Calculated properties

NaTiAlTaO<sub>6</sub> in R3 | N12 | average volume per atom 11.3 Å³/atom
2H-niobium ditelluride, neutral antisite Te on the Nb sublattice (TeNb), 24-atom cell, Te-rich | PET-OMat-S (machine-learned potential) (remark: doubtful: it includes the strain energy of another functional's geometry) | E<sub>form</sub> 1.28 eV